Simulation summary

Task: estimate the MVS result for a substitutional P impurity at the S site (PS) in CoTeS₂ [R3̄m, #166] (7.14% P substitution) (remark: doubtful: the cells may differ in a second way, such as a distortion that only some of them made, so their differences needn't come from the stated change).
Answer: DOS within ~0.4 eV of E_F 0.338 states/eV per atom

Q: What does r2SCAN give for neutral As on the Sb site (AsSb) (site 1 of 4) in In₅GaAs₂Sb₄ [Pm, #6] (24 atoms/cell)?
A: The DOS within ~0.4 eV of E_F is 0.457 states/eV per atom.

Q: What does r2SCAN give for a neutral Co vacancy in NiCo2Te4 [I41/amd] (28-atom cell)?
A: The DOS within ~0.4 eV of E_F is 0.498 states/eV per atom.

Q: What does rev-vdW-DF2 give for a substitutional Li impurity at the Pd site (LiPd) in TaPd [P4/nmm, #129] (on 1 of 16 sublattice sites)?
A: The DOS within ~0.4 eV of E_F is 0.682 states/eV per atom.